First-principles data

InGaAl2S4Se2 (Cm) by MS1 (remark: doubtful: it includes the strain energy of another functional's geometry) → energy of mixing ΔE_mix (reference states: InAlS2Se and GaAlS2Se, both in space group Cmc21) 7.142 meV atom⁻¹